LaBi2O4Cl (space group P4/mmm, No. 123) was studied in r²SCAN shifted to the HSE06 gap, where its n_o(589 nm) equals 2.36 and its refractive index along the c axis at 589 nm equals 2.23.
RbGeVSe3 (space group P2_1/m, No. 11) was studied in r²SCAN+rVV10 shifted to the HSE06 gap, where its index of refraction for b-polarized light (589 nm) equals 2.81, its real part of the refractive index at 589 nm with the electric field 27° off the a axis equals 3.00 and its index of refraction at 589 nm for light polarized 50° from the c-axis equals 2.95.
Nb3TeBr4Cl3 (space group P3m1, No. 156) was studied in r²SCAN+rVV10 shifted to the HSE06 gap, where its n_o(589 nm) equals 2.41 and its refractive index along the c axis at 589 nm equals 2.69.
Cs2NaScP2 (space group Ibam, No. 72) was studied in r²SCAN+rVV10 shifted to the HSE06 gap, where its refractive index along the a axis at 589 nm equals 2.60, its index of refraction for b-polarized light (589 nm) equals 2.65 and its refractive index along the c axis at 589 nm equals 3.00.
Within r²SCAN shifted to the HSE06 gap, KW2O5(AsO4) (space group P212121) is found to have a refractive index along the a axis at 589 nm of 2.02, an index of refraction for b-polarized light (589 nm) of 2.05 and a refractive index along the c axis at 589 nm of 1.99.
Within r²SCAN shifted to the HSE06 gap+SOC, CdAt2 (space group R-3m, No. 166) is found to have a n_o(589 nm) of 2.91 and a refractive index along the c axis at 589 nm of 2.80.
AgSeCl5 (space group C2/c) was studied in r²SCAN+rVV10 shifted to the HSE06 gap, where its index of refraction for b-polarized light (589 nm) equals 2.14, its real part of the refractive index at 589 nm with the electric field 22° off the a axis equals 2.22 and its index of refraction at 589 nm for light polarized 49° from the c-axis equals 2.79.
Within r²SCAN+rVV10 shifted to the HSE06 gap, Mg3GeTe4 (space group I-42m) is found to have a n_o(589 nm) of 3.22 and a refractive index along the c axis at 589 nm of 3.00.